formula & symmetry & functional & current polarization (j_↑ − j_↓)/(j_↑ + j_↓) [%] & min. plasma freq. over all directions [eV] & ħω_p (largest principal component) [eV] & ρλ [10⁻¹⁶ Ω m²] & minimum ρλ over the transport axes [10⁻¹⁶ Ω m²] & resistivity scaling figure of merit ρ$_0$ × λ (worst axis) [10⁻¹⁶ Ω m²] \\
\hline
MnPdGe & P$\bar{6}$2m, hexagonal & r2SCAN meta-GGA & 42 & 3.76 & 4.74 & 16.2 & 11.9 & 19.7 \\
MnCu$_2$P$_2$ & P$\bar{3}$m1, trigonal & r2SCAN meta-GGA & 54 & 5.44 & 5.67 & 11.7 & 11.5 & 12.3 \\
MnPd2Cu & Fm-3m & r2SCAN meta-GGA & 32 & 5.54 & 5.54 & 14.9 & 14.9 & 14.9 \\
Fe$_3$ZnAl$_2$ & C2/m, monoclinic & r2SCAN meta-GGA & 0.0 & 3.21 & 3.95 & 15.1 & 13.4 & 19.4 \\